DFT results

β-TaNO
functional: SCAN
remark: doubtful: it includes the strain energy of another functional's geometry
enthalpy of formation: -2.2 eV atom⁻¹

cubic SrSnO3 (space group Pm-3m)
functional: PBEsol
incompressibility: 159 GPa